Simulation summary

1. CdGeN2 (I-42d), (110) surface, 8.6 Å film: PBEsol+D3(BJ) ionisation energy 5.53 eV
2. BaLaNi2As2 (P-3m1), Pb substituting for As, 1 in 8: OFR2 (remark: doubtful: it includes the strain energy of another functional's geometry) substitution energy 2.16 eV
3. CaNi2Ga (P63/mmc): MACE-MPA-0 (machine-learned potential) frequency of the lowest Γ-point optical mode (negative values denote imaginary frequencies) 50.45 cm-1
4. ordered Ba0.25Ca0.75Al2 (R3m, No. 160), neutral Ba antisite on the Ca site (next to 12 Al, 3 Ba and 1 Ca), 48-atom simulation cell, with respect to the elemental phases: mBEEF (remark: doubtful: it includes the strain energy of another functional's geometry) defect formation energy 0.30 eV
5. Ti2GaN (P63/mmc, No. 194), Ti-site W, substitution level 1/16: PBEsol DOS within ~0.4 eV of EF 0.431 states/eV per atom
6. LaNiGe (P63/mmc), (11-20) surface, 4.1 Å film: HSE06 DOS within ~0.2 eV of EF 1.188 states/eV per atom
7. La5Ga2Sn (I4/mcm, No. 140), neutral Sn antisite on the Ga site, 32-atom simulation cell, with respect to the elemental phases: SevenNet-0 (machine-learned potential) defect formation energy -0.56 eV
8. Rb2KRhF6 (Fm-3m, No. 225), (110) slab, thickness t = 6.3 Å: PBEsol CBM depth below vacuum 2.17 eV
9. CdHg2SeTe2 (Imm2), (100) surface, 6.8 Å film: LDA CBM depth below vacuum 4.44 eV
10. SrCrNiP2 (I-4m2, No. 119), neutral C interstitial defect, calculated in a cell of 25 atoms: PBEsol DOS within ~0.4 eV of EF 0.612 states/eV per atom
11. Mg2LaAs2 (P-3m1, No. 164): PBEsol formation energy -0.94 eV/atom
12. HfRuNiSi2 (I-4m2, No. 119): TM computed band-gap energy 0.00 eV